DFT results

Formula & Symmetry & Case & Theory & Result \\
\hline
Mo$_{2}$IrNi & Cmmm & - & r2SCAN meta-GGA & D(E) averaged from about 0.2 eV below to about 0.2 eV above E$_{F}$ 0.786 states/eV per atom; mean magnitude of the group velocity on the Fermi surface 4.022 10⁵ m/s; ħω_p (directional average) 6.072 eV; ρ$_{0λ}$ averaged over transport directions 7.571 10⁻¹⁶ Ω m² \\
ZrAl$_{2}$ & P6/mmm & -3% uniaxial strain along [1-100] & HSEsol & D(E) averaged from about 0.2 eV below to about 0.2 eV above E$_{F}$ 0.279 states/eV per atom; mean magnitude of the group velocity on the Fermi surface 8.419 10⁵ m/s; uniaxial stress (tension positive) -6.032 GPa \\